crystal, symmetry, system, method, result
ZnCdSSe, "P3m1, #156", -, DFT (PBEsol), G_VRH 21.03 GPa; E_Hill 56.52 GPa; elastic stiffness c11 84.72 GPa; elastic stiffness c12 45.75 GPa; elastic stiffness c13 41.92 GPa
Nb3CN, "R3m, #160", cell parameters taken from Zr3CN, DFT (PBE), DOS within ~0.2 eV of EF 0.714 states/eV per atom